Calculated properties

tetragonal HfP2Se6 (space group P42/m)
functional: r2SCAN+rVV10
volume: 27 Å³ per atom

tetragonal Mn2NaNS (space group P4mm)
functional: r²SCAN
largest atomic moment: 3.54 μB
magnetisation: 0.00 T
lead of parallel spins over the best other order: -464 meV per magnetic atom

Sc2HfN (space group R-3m)
functional: r²SCAN
remark: the magnetic order is undecided
largest atomic moment: 0.07 μB
magnetisation: 0.08 T
size of the spin polarisation at Fermi level: 14 %
lead of parallel spins over the best other order: 2 meV per magnetic atom

cubic V4BaSb12 (space group Im-3)
functional: r²SCAN
density: 6.61 g/cm³
energy above competing phases: 71 meV/atom
cohesive energy: 3.24 eV/atom
states at Fermi level: 0.60 per eV per atom

monoclinic Zr3PbO2 (space group C2/m)
functional: r2SCAN+rVV10
calculated band gap: 0.0 eV

rhombohedral AlGaBN3 (space group R3m)
functional: r²SCAN
net magnetic moment: 0.0 μB per atom

cubic Ta2Mn2Ba3O12 (space group Pn-3m)
functional: r2SCAN+U
largest atomic moment: 2.63 μB
magnetisation: 0.00 T
lead of parallel spins over the best other order: -19 meV per magnetic atom

monoclinic GdSbO3 (space group P21/m)
functional: HSE
calculated least direct gap: 3.67 eV

orthorhombic AlMn4Ti3H (space group Pmmm)
functional: r²SCAN
formation energy: -0.2 eV per atom

rhombohedral OsCr2C (space group R-3m)
functional: r²SCAN
shear modulus: 152 GPa
Young's modulus: 379 GPa

orthorhombic TiCuO2 (space group Pmma)
functional: r2SCAN+U
density: 5.13 g/cm³
energy above competing phases: 48 meV/atom
states at Fermi level: 0.10 per eV per atom

trigonal Sc2LaN3 (space group P3)
functional: r²SCAN
volume: 14 Å³ per atom

monoclinic Ti2CuSbO6 (space group P21/c)
functional: r2SCAN+rVV10
density: 5.60 g/cm³
energy above competing phases: 75 meV/atom
cohesive energy: 5.81 eV/atom
states at Fermi level: 0.22 per eV per atom

CsAg (space group I41md)
functional: the RPA on formation and cohesion (on r2SCAN's orbitals)
formation energy by the RPA: 0.11 eV per atom

triclinic Li16CuTi5Nb2Si8O41 (space group P1)
functional: HSE
calculated band gap: 2.5 eV

rhombohedral Cr2NiGeO6 (space group R3)
functional: r2SCAN+U
formation energy: -2.0 eV per atom